HSE06 on r²SCAN geometries predicts that an In atom (bonded to 5 O at 2.07 to 2.28 Å) in amorphous InGaZnO_x (In/Ga/Zn molar ratio 3/1/1) (pristine, quenched model 5) (remark: such values missed their lab check, which had only other elements; a learned potential made the glass) has a ¹¹⁵In nuclear quadrupole coupling constant (C_Q) of 181 MHz.
r²SCAN predicts that an In atom (with a share of the trapped electrons; neighbours O at 2.07, 2.26 and 2.28 Å; nearest metal In at 2.93 Å; 2.61 Å from the defect) at interstitial H (charge -1; as a hydroxyl; nearest metals In at 2.6 Å, In at 2.6 Å, In at 2.7 Å, Zn at 2.9 Å and In at 2.9 Å) in amorphous InZnO_x (In/Zn = 5/1) (remark: such values missed their lab check, which had only other elements; a learned potential made the glass; it may ionize in a larger cell; metals trap two of the electrons, and in HSE06 such forms are almost never as stable as charge +1; includes a lasting rearrangement of the glass) has a ¹¹⁵In nuclear quadrupole coupling constant (C_Q) of -422 MHz and an asymmetry parameter η of the electric field gradient tensor of 0.55.
r²SCAN gives an In atom (bonded to 5 O and 1 H; to 6 O without the defect; 1.97 Å from the defect) at an O vacancy holding one H (charge +1; as H on metal; the missing O was bonded to 3 In and 1 Zn; nearest metals Zn at 2.0 Å, In at 2.1 Å, In at 2.2 Å, In at 2.8 Å and In at 3.5 Å) in amorphous InZnO_x (In/Zn = 2/1) (remark: such values missed their lab check, which had only other elements; a learned potential made the glass) a ¹¹⁵In nuclear quadrupole coupling constant (C_Q) of 72 MHz and an asymmetry parameter η of the electric field gradient tensor of 0.77.
HSE06 on r²SCAN geometries predicts that an In atom (bonded to 5 O at 2.07 to 2.28 Å) in amorphous InZnO_x (In/Zn = 1/5) (pristine, quenched model 4) (remark: such values missed their lab check, which had only other elements; a learned potential made the glass; the sign means little, as η is near 1) has a ¹¹⁵In nuclear quadrupole coupling constant (C_Q) of -98 MHz.
r²SCAN predicts that an In atom (bonded to 6 O; 3.10 Å from the defect) at interstitial H (charge -1; as a hydroxyl; nearest metals Ga at 2.3 Å, Ga at 2.4 Å, In at 2.8 Å, In at 3.0 Å and In at 3.1 Å) in amorphous InGaO_x (In/Ga = 3/1) (remark: such values missed their lab check, which had only other elements; a learned potential made the glass; it may ionize in a larger cell; metals trap two of the electrons, and in HSE06 such forms are almost never as stable as charge +1) has a ¹¹⁵In nuclear quadrupole coupling constant (C_Q) of 93 MHz and an asymmetry parameter η of the electric field gradient tensor of 0.76.
r²SCAN predicts that an In atom (bonded to 5 O; 3.54 Å from the defect) at interstitial H (charge +1; as a hydroxyl; nearest metals In at 2.5 Å, In at 2.5 Å, In at 2.8 Å, In at 3.0 Å and In at 3.1 Å) in amorphous InGaO_x (In/Ga = 2/1) (remark: such values missed their lab check, which had only other elements; a learned potential made the glass) has a ¹¹⁵In nuclear quadrupole coupling constant (C_Q) of 248 MHz and an asymmetry parameter η of the electric field gradient tensor of 0.74.
HSE06 on r²SCAN geometries gives an In atom (bonded to 6 O; to 5 O without the defect; 2.88 Å from the defect) at interstitial H (charge -1; as a hydroxyl; nearest metals In at 2.6 Å, In at 2.7 Å, In at 2.7 Å, In at 2.7 Å and In at 2.9 Å) in amorphous form of In2O3 (remark: such values missed their lab check, which had only other elements; a learned potential made the glass; it may ionize in a larger cell; metals trap two of the electrons, and in HSE06 such forms are almost never as stable as charge +1) a ¹¹⁵In nuclear quadrupole coupling constant (C_Q) of -221 MHz.
HSE06 on r²SCAN geometries gives an In atom (with a share of the trapped electrons; neighbours O at 2.15, 2.20, 2.33 and 2.57 Å; nearest metal In at 2.88 Å; 3.06 Å from the defect) at interstitial H (charge -1; as a hydroxyl; nearest metals Ga at 2.4 Å, Ga at 2.8 Å, Zn at 2.8 Å, In at 2.9 Å and In at 3.1 Å) in amorphous InGaZnO_x (In/Ga/Zn molar ratio 2/3/1) (remark: such values missed their lab check, which had only other elements; a learned potential made the glass; it may ionize in a larger cell; metals trap two of the electrons, and in HSE06 such forms are almost never as stable as charge +1; includes a lasting rearrangement of the glass) a ¹¹⁵In nuclear quadrupole coupling constant (C_Q) of 200 MHz and an asymmetry parameter η of the electric field gradient tensor of 0.80.